First-principles data

At the r2SCAN+rVV10 level, a gain peak (mostly the antisymmetric C-H stretch of CH3 bonded to N; the higher in wavenumber of 2 such) in the infrared difference spectrum (after less before, reacting groups only, field normal to the surface, 20 cm-1 line width) of the step Hf(NMe2)4 → Hf(NMe2)3* + NMe2* on bare Ru(0001) (1.0 nm² cell) (remark: not checked against measurements; the product may have lower forms) shows a per-cell gain in infrared absorption intensity, given as that of one equally tall line of 3.8 km/mol.
At the DFT-r2SCAN level, interstitial H in amorphous In-Ga-Zn oxide (In:Ga:Zn = 4:2:3) (charge -1, with H bonded to In at 1.75 Å, In at 2.09 Å, and 2.41 Å from the nearest O) (remark: a learned potential made the glass; this method's wavenumbers just missed their lab check) shows a top harmonic frequency among the H vibrations of 1656 cm⁻¹ and a net Bader charge of H of -0.37 e.
According to HSE06 on r2SCAN geometries, an O atom (bonded to 2 In and 1 Ga; to 2 In, 1 Ga and 1 Zn without the defect; 2.61 Å from the defect) at an O vacancy holding one H (charge -1; as H on metal; the missing O was bonded to 2 In, 1 Ga and 1 Zn; nearest metals Zn at 1.8 Å, In at 1.8 Å, Zn at 2.5 Å, In at 2.7 Å and In at 3.5 Å) in a-InGaZnO (In:Ga:Zn = 4:1:1) (remark: such values missed their lab check; a learned potential made the glass; it may ionize in a larger cell; metals trap two of the electrons, and in HSE06 such forms are almost never as stable as charge +1) has a C_Q(¹⁷O) of 5.11 MHz.
At the r2SCAN+rVV10 level, a surface O atom (bonded to Si, and to Hf of the adsorbate; 0.3 Å below the adsorbate-free surface's top heavy atom) beside the adsorbed product of the step O-HfCl3* + N2H4 → O-HfCl2(NHNH2)* + HCl (earlier: HfCl4 binds at O-H and loses Cl as HCl) on OH-terminated α-cristobalite SiO2(101) bearing 4.9 single Si–OH groups per square nanometer (coverage 0.61 per nm²) (remark: the product may have lower forms) shows a length of the O–Si bond of 1.61 Å and a surface–adsorbate O–Hf bond length of 1.95 Å.
According to rev-vdW-DF2, a (101) slab of CuAl2 (space group I4/mcm) (outer planes as cut: Al/Al/Cu/Al at depths of 0.0/1.2/1.5/1.9 Å, axes: 6.0 × 6.0 × 4.9 Å) (remark: not checked against measurements) has a work function Φ of 4.2 eV.
At the optB88-vdW//r2SCAN+rVV10 level, a full inhibitor layer of aniline (bound by aniline → C6H6N* + ½ H2) on pristine Mo(110) (1.54 nm² cell, 2.6 molecules per nm²) (remark: r2SCAN+rVV10 missed its lab check on layers' densities and losses) shows an average energy change of the reaction per molecule of -2.57 eV and a reaction energy of putting back the most weakly held molecule of -2.32 eV.
At the r2SCAN-D4/SMD//B3LYP-D4 level, the aqueous etch step in which the Si-O bond of the Al-silicate cluster Si(OH)3-OAl(OH)2(H2O) is acid-hydrolyzed with H3O⁺ (3 further explicit waters, etchant at 1 mol/L, associative path) (remark: this method missed its lab check; the metal has fewer neighbors than in many solids, so may react far more easily than its film; the metal may hold too few waters; forms with a further bridge, which can be much lower, were left out) shows an activation free energy at 25 °C (largest rise from the reactants or any earlier minimum) of 73.8 kJ mol⁻¹ and a per-bond log10 TST rate (rate in s⁻¹) for 1 M etchant at T = 25 °C of -0.1.
At the HSE06 on r2SCAN+rVV10 geometries level, tetragonal (P42/nmc) ZrO2 with La on 6.25% of the cation sites and compensating vacancies on 1.56% of the O sites (stress-free, one quasi-random Zr30La2O63 cell) (remark: the same calculation in r2SCAN+rVV10 missed its lab check) shows a ΔE vs. Pca2_1 of 4.1 meV per formula unit.
According to PBEsol on r2SCAN geometries, an additional K atom in phosphosilicate glass (PSG) containing one P atom for every eight Si atoms (Fermi level at mid-gap) (remark: not checked against measurements; the glass is a bond-switching model) has an equilibrium charge state of 1 e.
According to DFT-r2SCAN, a Ge atom occupying a Mo lattice site (GeMo) in alpha-MoSi2 (remark: not checked against measurements) has a V_rel of 8.0 Å^3, a dE_f/dε for biaxial strain in the (001) plane, tension positive of -261 meV/% and a formation energy change per unit tensile strain under [100] uniaxial stress of -99 meV/%.
At the r2SCAN+rVV10 level, acetylacetone (enol) adsorbed on fluorinated wurtzite ZnO(10-10), with 11.9 F per nm² (coverage 0.75 per nm², intact) (remark: the surface is metastable, as it has a lower form; at best metastable, as a reacted form is lower in r2SCAN+rVV10; a bond of the surface opens) shows a slab deformation energy of 0.74 eV, a deformation energy of the adsorbate of 0.10 eV, an adsorbate-surface interaction energy relative to the deformed fragments of -2.15 eV and a nonlocal correlation contribution to the adsorption energy (dispersion) of -0.37 eV.
According to DFT-HSE06, the H-Ga pair (H_i–Ga_Si) in zinc blende SiGe (an ordered alloy, in its lowest form at each charge) (remark: not checked against measurements) has a relaxation volume in charge state 0 of 12.8 Å^3, a minimum dE_f/dε over defect orientations for biaxial tensile strain in the (001) plane, charge state 0 of -90 meV/%, an upper bound over defect orientations of the formation energy change per unit tensile biaxial strain in the (001) plane, defect charge 0 of -84 meV/%, a strain derivative of the defect formation energy for uniaxial stress along [110] (tensile strain positive), charge state 0, minimum over defect orientations of -54 meV/% and a strain sensitivity of the defect formation energy under [110] uniaxial tensile stress, signed maximum over orientations (q = 0) of -33 meV/%.
At the PBE0-D3(BJ)//ωB97X-D3(BJ) level, the F-loss channel forming SiFI2⁻ in DEA to gaseous SiF2I2 (remark: not checked against measurements) shows a 0 K thermochemical limit for the reaction of 3.18 eV.
According to r2SCAN+rVV10//rev-vdW-DF2, AlHCl(a) → AlCl(a) + H(a) on the Al-terminated (100) face of RuAl (remark: this method puts whole depositions too far uphill) has a Δ_rE for separately adsorbed species of 0.88 eV.
At the r2SCAN+rVV10//rev-vdW-DF2 level, the reaction CHCHCHCHCHCHCCH* → CHCHCHCHCHCHCC* + H* on Cu(111) (remark: the same calculation in rev-vdW-DF2 missed its lab check) shows a forward activation barrier from the adsorbed reactant of 1.38 eV.
At the LAK with a full core hole on r2SCAN geometries level, an O atom (neighbours Ga at 1.87 Å (which has 4 O), Ga at 1.88 Å (5 O), Ga at 1.89 Å (4 O); 2.4 Å from the defect) at an O vacancy (charge 0; the missing O was bonded to 4 Ga; nearest metals Ga at 1.5 Å, Ga at 1.8 Å, Ga at 2.3 Å, Ga at 2.3 Å and Ga at 3.4 Å) in non-crystalline Ga2O3 (1 eV broadening, energy scale calibrated to ZnO's measured peak) (remark: not checked against measurements; a learned potential made the glass) shows a cross section at the 1st of 3 maxima in the O K-edge NEXAFS spectrum of 1.33 Mb, an O K-edge absorption cross section at the 2nd of 3 peaks of 0.92 Mb and an absolute height of the 3rd of 3 oxygen K-edge absorption peaks of 0.54 Mb.
According to ωB97M-V//ωB97X-D3(BJ), the Cl-loss channel forming BHF⁻ in DEA to gaseous BHFCl (remark: not checked against measurements) has a 0 K thermochemical limit for the reaction of 5.00 eV.
According to transition-state theory on rev-vdW-DF2 on r2SCAN+rVV10 geometries, one Ar atom on free-standing monolayer h-BN with a triangular nine-atom hole (six B and three N) whose 9 rim atoms each carry one H (remark: not checked against measurements; rough, by a factor of ten or more; no tunnelling) has a log10 k (through-sheet barrier-crossing rate k in s⁻¹ per opening, from gas at 1 bar, 25 °C) of 5.0 and a log10 k (through-sheet barrier-crossing rate k in s⁻¹ per opening, from gas at 1 bar, 400 °C) of 5.9.
According to spin-polarized r2SCAN+rVV10 on geometries relaxed without spin, a shorted capacitor of tetragonal (P4mm) BaTiO3 (001) between Rh(001) electrodes (16 cation planes thick, ending in TiO2 below and BaO above, fcc Rh strained to fit the film, abrupt single-domain model, polarized toward the top interface) (remark: the same calculation in HSE06 missed its lab check) has an electron Schottky barrier height with polarization pointing away from the interface of 0.44 eV, a Φ_n (P pointing toward the interface) of 0.76 eV, a hole injection barrier at the electrode from which the polarization points away of 1.79 eV and a Φ_p (P pointing toward the interface) of 1.47 eV.
At the DFT-PBEsol level, ZrPdGe (space group Pnma) (r2SCAN structure, axes b < a < c) (remark: its Fermi surface is small, so slight doping could change this greatly) shows a ballistic conductance per unit area across the (111) plane of 0.0525 ×10¹⁵ S/m².
At the DFT-HSE06 level, Se-site substitutional OH in a single layer of GaSe in vacuum (remark: a lower bound, as the guest's own compounds aren't counted; not checked against measurements) shows a neutral-defect formation energy (gallium-rich, O from gaseous O2, H from gaseous H2) of -1.60 eV and a neutral-defect formation energy (selenium-rich, O from gaseous O2, H from gaseous H2) of -0.18 eV.
At the scalar-relativistic PBE0 level, an isolated pair of neutral Ti and Y atoms (lowest electronic state found, relative to the separate atoms) (remark: not checked against measurements) shows an E_int at R = 1.2 Å of 50.08 eV, an E_int at R = 1.3 Å of 31.87 eV, an E_int at R = 1.4 Å of 19.97 eV, an E_int at R = 1.5 Å of 12.05 eV, an E_int at R = 1.6 Å of 6.875 eV and an E_int at R = 1.8 Å of 1.704 eV.
At the r2SCAN ΔSCF level, a Ga atom (with a share of the trapped electrons; neighbours O at 1.83, 1.86 and 1.87 Å; nearest metal In at 2.75 Å; 1.43 Å from the defect) at an O vacancy holding one H (charge -1; as H on metal; the missing O was bonded to 1 In, 1 Ga and 1 Zn; nearest metals Ga at 1.4 Å, In at 1.7 Å, Zn at 2.2 Å, Zn at 3.3 Å and In at 3.5 Å) in non-crystalline InGaZnO4 (remark: not checked against measurements; a learned potential made the glass; metals trap two of the electrons, and in HSE06 such forms are almost never as stable as charge +1; without the cell's charged background, about 0.2 eV higher per unit of positive charge) shows an E_B(Ga 2p) − ⟨E_B(Ga 2p, defect-free film)⟩ of -0.51 eV.
At the DFT-PBEsol level, the Si vacancy on Si/Ti-terminated FeB-type TiSi(110) (ideal cut) (remark: not checked against measurements; uses lower magnetic states in which it wasn't relaxed; another, rearranged cut of this plane is lower; this ideal face wouldn't be stable in equilibrium) shows an effective energy of formation at 300 °C with respect to the bulk stoichiometric crystal of 1.71 eV.
According to RPBE + dilute-defect thermodynamics with r2SCAN vibrations, a missing Al atom (VAl) in Ni5Al3 (space group Cmmm) (site of multiplicity 4 and symmetry m2m, with the a axis shorter than b) (remark: the same calculation in r2SCAN missed its lab check on diffusion in compounds) has a base-10 logarithm of the equilibrium number of defects per lattice site at 400 °C in the stoichiometric compound of -13.1, a log10 c_eq (per lattice site) at 400 °C, Al-rich by 0.2 at.% of -13.8 and a log10 c_eq (per lattice site) at 400 °C, Ni-rich by 0.2 at.% of -12.4.
At the r2SCAN+rVV10 level, the band of the rock of CH2 bonded to C and Si (mixed with the rock of CH2 bonded to two C; one mode per cell) at the reacting site after the step Si-H* + Si(nPr)Cl3 → Si-Si(nPr)Cl2* + HCl on (2×1)-reconstructed Si(100) surface with each dimer atom capped by a single H (1.2 nm² cell) (remark: the product may have lower forms) shows a relative weight of the specified vibration in the band of 65 %.
At the r2SCAN+rVV10 level, Ti-substituted Pca2₁ ZrO2, 25% of cation sites (stress-free, one quasi-random Zr24Ti8O64 cell, uniform polarization reversal with the polar and spacer layers swapping roles) shows a transition-state volume per cation of 34.74 Å^3 and a theoretical energy gap (at the transition state) of 3.6 eV.
According to RPBE//rev-vdW-DF2, W(CH3)* + H* → W* + CH4* on W(110) (remark: this method puts whole depositions too far uphill) has a Δ_rE for separately adsorbed species of 0.41 eV.
According to transition-state theory with Eckart tunneling on PW6B95-D3(BJ)//ωB97X-D3(BJ), the gas-phase oxidative addition RuH2(PF3)3 + H2 → RuH4(PF3)3 (remark: the same calculation in ωB97M-V missed its lab check on rates; in ωB97M-V at 300 °C it's limited by collisions, so only an upper bound; overstated, as the saddle lies below the reactants; may be far slower at low pressure) has a log10 k_HPL at 100 °C (k in cm³/molecule/s) of -8.8, a log10 k_HPL at 200 °C (k in cm³/molecule/s) of -8.9, a log10 k_HPL at 300 °C (k in cm³/molecule/s) of -9.2 and a log10 k_HPL at 400 °C (k in cm³/molecule/s) of -9.5.
At the scalar-relativistic r2SCAN level, an isolated system of one neutral fluorine atom and one neutral potassium atom (lowest electronic state found, classical scattering by the repulsive part of the potential, F striking K at rest, by laboratory energy) (remark: not checked against measurements) shows a nuclear stopping cross-section S_n(E) at E = 149 eV of 145 eV Å², a nuclear stopping cross-section S_n(E) at E = 446 eV of 251 eV Å², a nuclear stopping cross-section S_n(E) at E = 1486 eV of 388 eV Å² and a nuclear stopping cross-section S_n(E) at E = 4458 eV of 464 eV Å².
According to ωB97M-V//PBE0-D3(BJ), the gas-phase reaction MoOCl4 → MoOCl3 + Cl has a bond dissociation energy at 298 K (as an enthalpy) of 181.2 kJ mol⁻¹, a G(products) − G(reactants) at 298 K and 1 bar of 133 kJ mol⁻¹, a G(products) − G(reactants) at 500 K and 1 bar of 101 kJ mol⁻¹ and a G(products) − G(reactants) at 700 K and 1 bar of 70 kJ mol⁻¹.
At the r2SCAN+rVV10 level, Si2H6 adsorbed on bare CoSi2(111), ending in a Si-Co-Si trilayer (coverage 0.91 per nm², intact) (remark: not checked against measurements; at best metastable, as a reacted form is lower in r2SCAN+rVV10) shows an adsorption energy (negative if bound) of -0.32 eV.